Computed values

## orthorhombic TaPt2Al5 in Fmmm
DFT (r2SCAN) results
remark: doubtful: a reported test of magnetic order or of stability may not show what is said of it
a-axis lattice constant: 5.563 Å
unit-cell parameter b: 5.564 Å
c-axis lattice parameter: 15.82 Å

## orthorhombic tin(II) sulfide in Pnma, Re dopant on a Sn site, 1 of 16 replaced
hybrid DFT (HSE06) results
a-axis lattice constant: 11.64 Å
unit-cell parameter b: 3.989 Å
c-axis lattice parameter: 4.320 Å
average distance from the dopant site to its 3 nearest neighbors: 2.378 Å
relative variation of the volume per atom: -0.998 %

## monoclinic Ba2AlInSn2H2 in Pm
RPA@r²SCAN results
ΔE_mix vs. P3m1 BaInSnH and P3m1 BaAlSnH: 0.018 meV/atom

## orthorhombic Sc3CoCu2 in Cmmm, neutral Vac_Sc center (14-fold site), 24-site supercell, all Δμ = 0 relative to the elemental phases
DFT-PBEsol results
ΔEf: 2.02 eV

## cubic RuO2 in Pa-3
PBEsol+DMFT results
largest screened d-shell local moment in the paramagnetic phase: 0.521 μB
maximum instantaneous local moment of a d shell: 1.677 μB

## tetragonal Ni2AuGa in P4/mmm, Pb_Ga center, 1 of 8 replaced
DFT-PBEsol results
remark: doubtful: the average over energy may be far from the value at the Fermi level itself, and can even change the other way
DOS near EF (about ±0.4 eV): 0.462 states/eV per atom

## tetragonal CrPd5P in P4/mmm, neutral Vac_Cr center, calculated in a cell of 28 atoms
DFT-PBEsol results
average outward relaxation of the first-neighbor shell around the defect: 0.002 Å
largest atomic shift in the host crystal: 0.008 Å

## rhombohedral MgPdO3 in R-3
DFT (r2SCAN) results
hole conductivity effective mass (directional harmonic mean): 3.044 m0
Voigt–Reuss–Hill shear modulus: 81.27 GPa
Hill-averaged Young's modulus: 211.1 GPa
C11: 299.8 GPa
C12: 133.4 GPa
C13: 120.2 GPa